Simulation summary

With transition-state theory on HSE06-D3(BJ)//r2SCAN+rVV10, we obtain for the reaction O-[C3H9Si]* + Ru(EtCp)2 → O-Ru(EtCp)* + [C3H9Si]EtCp (Ru(EtCp)2 = bis(ethylcyclopentadienyl)ruthenium) at a full inhibitor layer of hexamethyldisilazane (bound by SiMe3(NHSiMe3) + H* → SiC3H9* + SiC3H11N; 2.8 per nm²), less one molecule per cell, on a-SiO$_{2}$ slab with 4.1 surface OH per nm² (1.45 nm² slab cell, gas phase at 10 Pa) (remark: not checked against measurements; a higher saddle may lie on the way; from a constrained structure, not a true saddle; one patch of a glass that a learned potential made; the separated products may be too high; the slab has a lower form; with estimated vibrations) a base-10 logarithm of the per-site net rate in s⁻¹ at 150 °C, assuming no competing reactions of -43.6, a base-10 logarithm of the per-site net rate in s⁻¹ at 250 °C, assuming no competing reactions of -35.9 and a base-10 logarithm of the per-site net rate in s⁻¹ at 350 °C, assuming no competing reactions of -30.7.